Simulation summary

interstitial B at the coincidence interface of Si-terminated NiSi2(111) with N-terminated TiN(111), one solute atom per 0.88 nm², matched at 7:12 surface cells, rotated by 10.9°, TiN strained by -2.8% and -2.8% by r²SCAN (remark: not checked against measurements; an idealized interface, with no sites tried inside the TiN; the conductor would break within itself first; the fracture surfaces are metastable) -> free-surface segregation energy from an interstitial site in bulk NiSi2 (negative if bound) (solute on the NiSi2 fracture surface) -3.17 eV
the aqueous cleavage of the Si-Si bond of SiHF-Si on an edge of a ten-atom cage cut from silicon and capped with H, as on a (100) face (a cluster model of silicon) by water (helped by H3PO4), 3 further explicit waters, etchant at 1 mol/L, an alternative to the lowest path found, associative path by ωB97M-V/SMD//B3LYP-D4 (remark: this method missed its lab check) -> Gibbs energy barrier at 25 °C (largest rise from the reactants or any minimum reached first) 101.6 kJ/mol